DFT results

Compound; Symmetry; Case; Theory; Result
Ba2TaO3N; Cmc21; no spin; r2SCAN; ΔEf -2.75 eV/atom
SmPd2As2; #139; -; the free ion's multiplets; free-ion μ_eff of the f ion at 300 K 1.6 μB